Within rev-vdW-DF2, CCCHCHCHCO adsorbed on Cu(111) is found to have a shortest C-Cu distance (adsorbate C, surface Cu) of 1.99 Å, a maximum C–C bond distance in the adsorbate of 1.43 Å and a C–O bond length in the adsorbate of 1.16 Å.